First-principles data

ordered LiTa0.5Nb0.5O3 [R3, #146] by r2SCAN with spin-orbit coupling -> overall share of the conduction edge's spins on one axis in r2SCAN 100 %, valley splitting of the valence edge in r2SCAN 26 meV